Computed values

r2SCAN ΔSCF gives an In atom (with a share of the trapped electrons; neighbours O at 2.12, 2.22, 2.27 and 2.33 Å; nearest metal In at 2.86 Å; 1.78 Å from the defect) at an O vacancy holding one H (charge -1; as H on metal; the missing O was bonded to 2 In and 1 Zn; nearest metals In at 1.8 Å, In at 1.9 Å, Zn at 2.2 Å, Ga at 3.3 Å and Zn at 3.5 Å) in a-InGaZnO4 (cooling rate 3 K/ps) (remark: not checked against measurements; a learned potential made the glass; it may ionize in a larger cell; metals trap two of the electrons, and in HSE06 such forms are almost never as stable as charge +1; without the cell's charged background, about 0.2 eV higher per unit of positive charge) a ΔE_B(In 3d) with respect to the pristine-film In average of -0.60 eV.
HISS + one-dimensional multiphonon theory with HSE06 coupling gives Mg_Ti in anatase (TiO2) (net spin 2 μB at charge +2 and 1 μB at charge +1) (remark: the same atoms are lower as another defect; the host also self-traps holes; from an extrapolated curve; such values missed their lab check badly, and real capture can be far faster) a hole trapping cross-section at 300 K, direct multiphonon mechanism, trap charge +1 before capture of 1.3e-15 cm².
DD-PBE0 on HSE06 geometries predicts that the H_i–V_Ge center in Ge (at the measured lattice, charge -2, spin 1/2, about Cs symmetry, nucleus: Ge with 3 Ge at 2.47 to 2.54 Å and 1 H at 2.64 Å, with the most spin, mean of 2 alike) (remark: probably depends on the cell's size; sensitive to the k-mesh; the isotropic part lacks core polarization) has a ⁷³Ge Fermi contact hyperfine interaction of -135 MHz and an anisotropic ⁷³Ge hyperfine coupling constant b (A∥ = a + 2b) of -5.31 MHz.
r2SCAN meta-GGA predicts that Se_Si at the 30° Shockley partial in cubic Si [#227] (Burgers vector 1/6⟨112⟩, line along ⟨110⟩, glide plane (111), core structure: glide set, with its core atoms paired along the line, one defect per 15.4 Å of line) (remark: this method missed its lab check) has a defect–dislocation interaction energy, attraction counted as positive, Fermi energy 0.14 eV above the valence band edge of 0.55 eV and a defect–dislocation interaction energy, attraction counted as positive, Fermi energy 0.73 eV above the valence band edge of 0.95 eV.
r2SCAN ΔSCF on r2SCAN+rVV10 geometries predicts that an In atom (in CH3In; bonded to C, and to Cl and Si of the surface) of reacted InMe3 (split into CH3ClIn (with Cl from the slab, on Si) and C2H6 (with no bond to the surface)) on Cl-terminated Si0.5Ge0.5(100)-(2×1) (one Cl per dimer atom) (coverage 0.82 per nm²) (remark: not checked against measurements; one random arrangement of the alloy; other products may be lower) has an In 3d5/2 binding energy shift relative to In bonded to 3 C in gas-phase trimethylindium of -0.23 eV, an initial-state contribution to the In 3d5/2 core-level shift relative to In bonded to 3 C in gaseous InMe3 of 1.79 eV and a final-state (screening) contribution to the In 3d5/2 core-level shift relative to In bonded to 3 C in gaseous InMe3 of -2.02 eV.
r2SCAN + harmonic transition-state theory predicts that an O vacancy near the interface of SiO2 on Si0.5Ge0.5(001) strained to Si (2.0 Å into the amorphous SiO2 from interface 1, total charge +1, reaction: among the atoms of Si-H-Si, a step that breaks Si-H and forms Si-Si and O-H) (remark: one path at one site in one model; a more direct path may be much lower; only H's modes are counted; no tunnelling; not checked against measurements) has a KIE (k_H/k_D) of the forward reaction at 125 °C of 2.0 and a KIE (k_H/k_D) of the forward reaction at 400 °C of 1.6.
HSE06 hybrid DFT predicts that Y on Si's site in alpha-Si3N4 [P31c] (on the 6c site with 4 N neighbours at a mean 1.74 Å) (remark: a charge may not be stable; an unsure finite-size correction; the carriers may be the host's own; the host's gap may be too narrow; not checked against measurements) has a (−3/−5) transition level above the valence band of 6.11 eV and a (−3/−5) transition level below the conduction band of 0.03 eV.
HSE06 ΔSCF on r2SCAN geometries gives the O atom (of those within 4 Å) whose 1s level changes most at an O vacancy (charge +2) in In-Ga-Zn oxide (amorphous, 1:1:2 metal atomic ratio) (remark: not checked against measurements; a learned potential made the glass; without the cell's charged background, about 0.2 eV higher per unit of positive charge; some sites aren't minima in HSE06; most sites include a lasting rearrangement of the glass) a site-averaged O 1s CLS in 1 In + 1 Ga + 1 Zn coordination (3 sites, site BE minus mean O BE in the defect-free film) of 0.58 eV.
LC-ωPBE-D3(BJ)/SMD//B3LYP-D4 predicts that the aqueous reaction of the HF2⁻ ion with Ti(OH)3–OSi(OH)3 (a molecular model of titanium silicate) to cleave the Ti–O linkage (3 further explicit waters, etchant at 1 mol/L, a path on which the metal first binds the new group) (remark: this method missed its lab check; the change with temperature is unreliable; the metal has fewer neighbors than in many solids, so may react far more easily than its film; the metal may hold too few waters; ωB97M-V's barriers on metals are below measured ones; forms with a further bridge, which can be much lower, were left out) has a log10(k_Eyring/s⁻¹) per bond at 80 °C with 1 mol/L etchant of 8.9.
r2SCAN meta-GGA predicts that an O atom (neighbours In at 2.04 Å (which has 4 O), In at 2.11 Å (4 O), In at 2.24 Å (6 O); 3.38 Å from the defect) at an O vacancy holding one H (charge 0; as H on metal; the missing O was bonded to 1 In and 2 Ga; nearest metals Ga at 1.8 Å, In at 2.2 Å, Ga at 2.3 Å, Ga at 3.3 Å and Ga at 3.7 Å) in amorphous oxide of In and Ga in the atomic ratio 1:2 (remark: a learned potential made the glass; this form is never the stable one in HSE06) has a local s spin magnetization inside the PAW sphere of 0.008 electrons and an on-site p spin magnetisation within the PAW radius of 0.097 electrons.
PBEsol with spin–orbit coupling + Landauer transport gives fcc Ir bicrystal with an asymmetric 52.2° Σ75 boundary (3 -4 0)∥(2 -11 10) and interstitial O at the boundary (site ranked 3 of 132 from the most stable by a learned potential, 0.9 solute atoms per nm²) (remark: the same calculation in r2SCAN missed its lab check on pure metals' clean boundaries) an increase in resistance-area product over the clean boundary of 0.066 fΩ m², an ASR (area-specific resistance) of 0.678 fΩ m², an average electron reflection coefficient, incident from the (3 -4 0) grain of 57.0 %, an average electron reflection coefficient, incident from the (2 -11 10) grain of 56.5 % and a specific Landauer conductance (per unit area) of 0.8371 ×10¹⁵ S/m².
RPBE gives Ge in fcc Rh at the Σ = 11 symmetric tilt boundary, GB plane (113), rotation axis [1-10] (one solute atom per 0.84 nm²) (remark: only its sign in r2SCAN was checked against measurements) a solute-induced change in the work of separation per solute atom in the Rice-Wang model, solute staying where cleavage leaves it (negative = embrittling) of -0.87 eV.